First-principles data

formula, space group, method, net transport spin polarization along the majority-spin direction [%], lowest plasma frequency ω_p along any direction [eV], intraband plasma frequency maximised over crystal directions [eV], resistivity–MFP product [10⁻¹⁶ Ω m²], resistivity–mean free path product along the most favorable axis [10⁻¹⁶ Ω m²], ρ_0λ along the worst transport axis [10⁻¹⁶ Ω m²]
Ni3Sn-type Al3Gd, -, DFT-r2SCAN, 0.00, 2.78, 5.01, 22.3, 12.4, 37.0
Ge3Rh5, Pbam, DFT-r2SCAN, 0.00, 1.97, 2.82, 20.1, 16.2, 29.5
GaHo2Rh3, P-3m1, DFT-r2SCAN, 0.00, 2.91, 3.11, 29.1, 27.8, 29.7
Al3Pd, P21/m, DFT-r2SCAN, 0.00, 4.24, 6.77, 14.8, 9.8, 20.0
Ir8Mn, I4/mmm, DFT-r2SCAN, -3, 5.62, 5.87, 8.2, 7.5, 8.5
Be2RuZn, P4/mmm, DFT-r2SCAN, 0.00, 5.61, 6.76, 9.6, 8.6, 12.5
Ni4Cu3Al, I4/mmm, DFT-r2SCAN, 0.00, 4.39, 4.50, 11.2, 10.9, 11.8
GdNi2Al3, P6/mmm, DFT-r2SCAN, 7, 3.24, 4.39, 20.0, 14.9, 24.0
cubic Heusler GaMnNi2, -, DFT-r2SCAN, 61, 6.73, 6.73, 7.1, 7.1, 7.1
Al4CoGd2Ge2, I4/mmm, DFT-r2SCAN, 0.00, 1.37, 3.12, 34.9, 25.3, 146.0
Al3Mn4, C2/m, DFT-r2SCAN, 0.00, 2.27, 3.72, 15.1, 10.2, 24.7
AlCo2Zr, Fm-3m, DFT-r2SCAN, 0.00, 3.96, 3.96, 18.9, 18.9, 18.9
Co3Fe2Si, Cmmm, DFT-r2SCAN, 85, 5.20, 5.23, 14.0, 12.4, 17.3
CsCl-type CoFe, -, DFT-r2SCAN, 81, 7.20, 7.20, 9.6, 9.6, 9.6
MnRhSi, Pnma, DFT-r2SCAN, 51, 3.06, 3.52, 23.4, 19.8, 27.7
Nd3Ni6Ga2, Im-3m, DFT-r2SCAN, 0.00, 2.04, 2.04, 24.5, 24.5, 24.5